Simulation summary

Ca2Zn7Ga in P-4m2 | r2SCAN | nearest-neighbour Zn–Zn distance: 2.46 Å | distance between the nearest zinc and gallium atoms: 2.54 Å | distance between the nearest calcium and zinc atoms: 3.19 Å
Tl3Cu2NiBr9 in P-3m1 | r2SCAN+U+rVV10 | magnetization M: 0.00 μ_B/atom
Pd8SnTe2 in Cm | r2SCAN | electric field gradient V_zz at Sn: 8.60 ×10²¹ V/m² | η_Q(Sn): 0.89 | electric field gradient V_zz at Te: 4.04 ×10²¹ V/m² | η_Q(Te): 0.71
VNiRu2 in P4/mmm | r2SCAN | bulk modulus K: 282 GPa
RbLiFe2Br8 in C2/m | r2SCAN+U+rVV10 | average volume per atom: 32.3 Å^3/atom
Ti2Te in C2/m | r2SCAN | elastic modulus c44: 57.1 GPa | elastic modulus c55: 26.6 GPa | elastic modulus c66: 63.7 GPa | elastic modulus c15: -0.8 GPa | elastic modulus c25: 5.2 GPa | elastic modulus c35: -3.9 GPa
CuC10N2H8Cl4 in P-1 | r2SCAN+rVV10 | bulk-to-shear modulus ratio: 2.27 | compressional wave velocity: 3.27 km s⁻¹ | transverse elastic wave velocity v_t: 1.72 km s⁻¹ | mean sound velocity v_m: 1.93 km s⁻¹ | Θ_D: 248 K | theoretical minimum κ_L: 0.70 W m-1 K-1
Sc2Pd2Zn in Immm | r2SCAN | elastic modulus c11: 177 GPa | elastic modulus c12: 99.5 GPa | elastic modulus c13: 81.7 GPa | elastic modulus c22: 209 GPa | elastic modulus c23: 63.5 GPa | elastic modulus c33: 164 GPa
Ba2Zn4Ga3Si in P-4m2 | r2SCAN | maximum ρλ over the transport axes: 31.4 ×10⁻¹⁶ Ω m²
KTaBr6 in F-43m | r2SCAN+rVV10 | distance between the nearest tantalum and bromine atoms: 2.52 Å | distance between the nearest potassium and bromine atoms: 3.66 Å
C16H20O2 in P-1 | r2SCAN+rVV10 shifted to the HSE06 gap | threshold energy for direct absorption of 1 per micrometer: 3.82 eV | calculated absorption onset relative to the band gap: 0.07 eV | threshold energy for direct absorption of 10 per micrometer: 3.82 eV | α_direct at λ = 589 nm: 0.00 per μm | ideal solar conversion efficiency of a 0.5 micron thick PV cell without phonon-assisted absorption: 0.2 %
RaCmCl5 in C2/c | r2SCAN+rVV10 | E_f: -2.80 eV/atom
Tl3WBr8 in Cmc21 | r2SCAN+U+rVV10 | average volume per atom: 31.7 Å^3/atom
Cs3FeBr5 in I4/mcm | r2SCAN+U+rVV10 | T_CW: -0.12 K
BaAl3Ge2 in C2/m | r2SCAN | maximum ρλ over the transport axes: 126 ×10⁻¹⁶ Ω m²
BaLaCuRuO6 in P1 | r2SCAN | density-of-states mass of conduction electrons: 4.9 m_0 | effective density of states in the conduction band at 300 K: 2.7e+20 cm^-3 | energy offset of the next same-spin conduction band: 0.41 eV | hole eff. mass: 2.7 m_0 | valence band DOS mass: 6.4 m_0 | effective density of states in the valence band at 300 K: 4.1e+20 cm^-3
ordered ZrGa0.5Al1.5 in R-3m | r2SCAN | ratio of absorption cross-section to particle volume for a small sphere suspended in water at wavelengths of 400 to 700 nm: 11 μm²/μm³ | ratio of absorption cross-section to particle volume for a small sphere suspended in water at wavelengths of 700 to 1350 nm: 3.5 μm²/μm³
PbMgSn2Br8 in P2/m | r2SCAN+rVV10 | conduction-band effective mass: 0.60 m_0
C8H8Ag2N6O7S in Cc | r2SCAN+rVV10 | distance between the nearest oxygen and hydrogen atoms: 0.97 Å | distance between the nearest carbon and hydrogen atoms: 1.08 Å | distance between the nearest oxygen and nitrogen atoms: 1.24 Å | distance between the nearest carbon and nitrogen atoms: 1.33 Å | distance between the nearest carbon and sulfur atoms: 1.76 Å | distance between the nearest silver and nitrogen atoms: 2.18 Å
Rb4CoSi2O7 in P-1 | HSE06 | largest unsigned sphere-projected magnetic moment among cobalt sites: 2.56 μB
TlGdMnS3 in Cmcm | r2SCAN+rVV10 shifted to the HSE06 gap | n(0): 2.47 | electronic dielectric constant: 6.11 | refractive index at 589 nm: 2.64 | Δn(λ → ∞): 0.122 | double refraction for 589 nm light: 0.159 | ν_d: 11
C4H15NO12Si5 in P21 | HSE06 | calculated direct band gap: 7.34 eV | calculated E_gap with SO coupling: 7.33 eV
TaMo2Cr in P4mm | r2SCAN | ε_2 at 3 eV excluding the intraband (Drude) term: 24 | ε_2 at 5 eV excluding the intraband (Drude) term: 16
Ni4RhGa in P-1 | r2SCAN | local magnetic moment on Rh: 0.31 μB